When a neutral Te-on-Ag antisite defect (site 1 of 3) in Ag5BiTe6 [C2/m, no. 12] (supercell size: 36 atoms, reference: pure elements) is calculated with DFT-PBEsol, the defect formation enthalpy ΔHf is 0.14 eV.